When Cu₂Si (space group P-62m) is calculated with r²SCAN, the first-neighbor distance r(Cu–Si) is 2.43 Å.
We ran r²SCAN on Sc₂Cu₃Ag (space group P4mm) and found that its first-neighbor distance r(Sc–Cu) is 2.67 Å and its first-neighbor distance r(Cu–Ag) is 2.75 Å.
When La₈AsP₃Te₄ (space group R-3m) is calculated with r2SCAN+rVV10, the first-neighbor distance r(La–P) is 2.99 Å, the first-neighbor distance r(La–As) is 3.03 Å and the first-neighbor distance r(La–Te) is 3.25 Å.
We ran r2SCAN+rVV10 on BaAl₂Sb₂ (space group R-3m) and found that its distance between nearest aluminum atoms is 2.54 Å, its first-neighbor distance r(Al–Sb) is 2.75 Å and its first-neighbor distance r(Ba–Sb) is 3.48 Å.
We ran r2SCAN+U on RaLaCrTiO₆ (space group F-43m) and found that its first-neighbor distance r(Ti–O) is 1.97 Å, its first-neighbor distance r(Cr–O) is 2.00 Å, its first-neighbor distance r(La–O) is 2.81 Å and its first-neighbor distance r(Ra–O) is 2.81 Å.
When ZrTcSb (space group I4/mmm) is calculated with r²SCAN, the first-neighbor distance r(Tc–Sb) is 2.79 Å and the first-neighbor distance r(Zr–Tc) is 2.80 Å.
When SrPuBr₆ (space group R-3) is calculated with r2SCAN+U, the first-neighbor distance r(Pu–Br) is 2.77 Å and the first-neighbor distance r(Sr–Br) is 3.07 Å.
We ran r²SCAN on NiPd2Sb4 (space group C2/m) and found that its first-neighbor distance r(Ni–Sb) is 2.60 Å and its first-neighbor distance r(Pd–Sb) is 2.66 Å.
When Th₃PN₃ (space group R-3) is calculated with r²SCAN, the first-neighbor distance r(Th–N) is 2.37 Å and the first-neighbor distance r(Th–P) is 3.04 Å.
When C13H10ClNO (space group P21) is calculated with r2SCAN+rVV10, the first-neighbor distance r(H–N) is 1.02 Å, the first-neighbor distance r(C–H) is 1.08 Å, the first-neighbor distance r(C–O) is 1.23 Å, the distance between nearest carbon atoms is 1.39 Å and the first-neighbor distance r(C–Cl) is 1.74 Å.
When Ti₈Ir₂Ga (space group C2/m) is calculated with r²SCAN, the distance between nearest titanium atoms is 2.65 Å, the first-neighbor distance r(Ti–Ir) is 2.66 Å and the first-neighbor distance r(Ti–Ga) is 2.74 Å.
When RaSr₃Pb₂ (space group Pmc2₁) is calculated with r²SCAN, the first-neighbor distance r(Sr–Pb) is 3.34 Å and the first-neighbor distance r(Ra–Pb) is 3.67 Å.
When Zr₃NiPt₂Ga₂Al (space group Amm2) is calculated with r²SCAN, the first-neighbor distance r(Ni–Al) is 2.47 Å, the first-neighbor distance r(Ni–Ga) is 2.49 Å, the first-neighbor distance r(Pt–Al) is 2.68 Å, the first-neighbor distance r(Zr–Ni) is 2.76 Å and the first-neighbor distance r(Zr–Pt) is 2.79 Å.
We ran r²SCAN on Fe3Rh13 (space group Amm2) and found that its first-neighbor distance r(Fe–Rh) is 2.63 Å.
We ran r2SCAN+U on K₃NaPu₂O₉ (space group P-3m1) and found that its first-neighbor distance r(Pu–O) is 1.91 Å, its first-neighbor distance r(Na–O) is 2.35 Å and its first-neighbor distance r(K–O) is 2.96 Å.
We ran r²SCAN on LiTlRu₂O₈ (space group R-3) and found that its first-neighbor distance r(Ru–O) is 1.72 Å, its first-neighbor distance r(Li–O) is 2.11 Å and its first-neighbor distance r(Tl–O) is 3.02 Å.
When La3Mg4Al2 (space group C2/m) is calculated with r²SCAN, the first-neighbor distance r(Mg–Al) is 2.81 Å, the distance between nearest magnesium atoms is 2.94 Å and the first-neighbor distance r(La–Al) is 3.18 Å.
We ran r2SCAN+U on Na₂CrCl₆ (space group P2₁/c) and found that its first-neighbor distance r(Cr–Cl) is 2.28 Å and its first-neighbor distance r(Na–Cl) is 2.79 Å.
We ran r²SCAN on V₅Pd₄Pt (space group P4/mmm) and found that its distance between nearest palladium atoms is 2.71 Å, its distance between nearest platinum atoms is 2.71 Å and its distance between nearest vanadium atoms is 2.71 Å.
When K₂CdBr₂F₂ (space group I4/mmm) is calculated with r2SCAN+rVV10, the first-neighbor distance r(Cd–F) is 2.26 Å, the first-neighbor distance r(Cd–Br) is 2.67 Å and the first-neighbor distance r(K–F) is 2.94 Å.
When ordered In₀.₆Ga₀.₄ (space group P4/mbm) is calculated with r²SCAN, the distance between nearest gallium atoms is 2.58 Å and the first-neighbor distance r(In–Ga) is 2.95 Å.
When La₈SnAs₅ (space group I-4) is calculated with r2SCAN+rVV10, the first-neighbor distance r(La–As) is 3.01 Å and the first-neighbor distance r(La–Sn) is 3.22 Å.
When ordered Mg₁.₅Zn₀.₅Ag (space group Cmmm) is calculated with r²SCAN, the first-neighbor distance r(Mg–Zn) is 2.84 Å and the first-neighbor distance r(Mg–Ag) is 2.85 Å.
We ran r2SCAN+rVV10 on Tl₂HfBr₄Cl₂ (space group C2/m) and found that its first-neighbor distance r(Hf–Cl) is 2.43 Å, its first-neighbor distance r(Hf–Br) is 2.61 Å and its first-neighbor distance r(Tl–Cl) is 3.25 Å.
We ran r²SCAN on Ba₆Sr₃Mg (space group P2₁/m) and found that its distance between nearest barium atoms is 4.05 Å, its first-neighbor distance r(Ba–Sr) is 4.10 Å and its first-neighbor distance r(Sr–Mg) is 4.12 Å.
We ran r²SCAN on Ba₂Mg₁₂Si₇ (space group P-6) and found that its first-neighbor distance r(Mg–Si) is 2.63 Å and its first-neighbor distance r(Ba–Si) is 3.44 Å.
We ran r2SCAN+rVV10 on C₃₂H₃₄N₂O₂S₂ (space group P-1) and found that its first-neighbor distance r(C–H) is 1.08 Å, its first-neighbor distance r(C–O) is 1.22 Å, its distance between nearest carbon atoms is 1.37 Å, its first-neighbor distance r(C–N) is 1.38 Å and its first-neighbor distance r(C–S) is 1.73 Å.
We ran r²SCAN on LaRuAl (space group Pnma) and found that its first-neighbor distance r(Ru–Al) is 2.63 Å and its first-neighbor distance r(La–Ru) is 2.85 Å.
We ran r²SCAN on LiScIn₄S₈ (space group R3m) and found that its first-neighbor distance r(Li–S) is 2.43 Å, its first-neighbor distance r(In–S) is 2.50 Å and its first-neighbor distance r(Sc–S) is 2.53 Å.
When Ba2EuTaO6 (space group R-3) is calculated with r²SCAN, the first-neighbor distance r(Ta–O) is 2.00 Å, the first-neighbor distance r(Eu–O) is 2.29 Å and the first-neighbor distance r(Ba–O) is 2.77 Å.
We ran r2SCAN+rVV10 on Hf4Bi3S (space group Pmmn) and found that its first-neighbor distance r(Hf–S) is 2.57 Å and its first-neighbor distance r(Hf–Bi) is 2.89 Å.
When Rb2Re3S6 (space group C2/c) is calculated with r²SCAN, the distance between nearest sulfur atoms is 2.14 Å, the first-neighbor distance r(Re–S) is 2.38 Å and the first-neighbor distance r(Rb–S) is 3.18 Å.